Ca2ScPd3 (space group P4/mmm) | PET-OMAD-S (machine-learned potential) | bulk modulus: 69 GPa
Co2ZrSi2 (space group I4/mmm) | r²SCAN | bulk modulus: 199 GPa
Mo2SeTe3 (space group Cm) | rVV10 | bulk modulus: 41 GPa
Bi2AsTe (space group R-3m) | PET-OMat-S (machine-learned potential) | bulk modulus: 54 GPa